(001) CuNiSbS3 surface (No. 19), slab thickness = 12.1 Å; PBEsol+U (remark: doubtful: it includes the strain energy of another functional's geometry); E_surf: 0.3 J/m^2
GaPTe2Se2 (P1); evGW@r2SCAN; computed Eg: 1.9 eV
(110) half-Heusler HfPtPb surface, slab thickness = 11.3 Å; r²SCAN; ⟨dNN⟩: 2.736 angstrom; slab thickness between the outermost nuclei: 9.931 angstrom; min. internuclear distance: 2.595 angstrom
La6Ir2PtNi (No. 146), point defect Au_Pt, 1/4 substitution; PBEsol; DOS within ~0.4 eV of EF: 0.782 states/eV per atom